DFT results

Within HSE06, α-rhombohedral boron ([11-20] axis strained by +2.25%, remaining dimensions unchanged) is found to have a calculated bandgap energy of 2.3 eV. As measured, unstrained B (β (rhombohedral), R-3m) has a band gap of 1.6 eV.